DFT results

crystal & space group & functional & remark & Mo$_4$WAl–Nb$_4$WAl mixing energy (C2/m endmembers as reference) [meV/atom] \\
\hline
Nb$_2$Mo$_2$WAl & Cm & LDA & doubtful: it includes the strain energy of another functional's geometry & -2.778 \\